Crystal; Space group; Functional; Result
SrPd2Ag3(30-31) slab; P6/mmm, no. 191; DFT (r2SCAN); E_surf 1.04 J/m²
MgIn2Te2Se2; P-3m1; HSE06+D3; volume 29.3 Å³/atom